First-principles data

r²SCAN predicts that a (10-12) Ru GB with S solute occupying the substitutional site with more free volume has a segregation energy per defect of -0.909 eV, a boundary energy of 0.154 J/m², an excess volume of 1.14 Å and a specific resistance of 0.6981 fΩ m².
PET-MAD (a learned potential, unrelaxed) predicts that a substitutional selenium impurity at the a-Ti0.33(Si,Ge)0.67-on-Si0.5Ge0.5 contact (sample 4, atomic plane 3, Si site 2, first shell of 1 Ge and 3 Si) has a segregation energy from the bulk of -0.191 eV.
PET-MAD (a learned potential) predicts that the ruthenium (20-21) grain boundary containing interstitial oxygen (site 1) and interstitial carbon (site 3) has a segregation energy per defect of -1.19 eV, a boundary energy of -0.767 J/m² and an excess volume of 0.556 Å.
a tunnelling model on r²SCAN (VASP, relaxed, k points: 4) predicts that P for Si in plane 4 (site 1, with 4 Si as neighbours) at a contact of amorphous Ti0.33Si0.67 on Si, sample 3 has a log10 of the contact resistivity in Ω cm² of -9.53.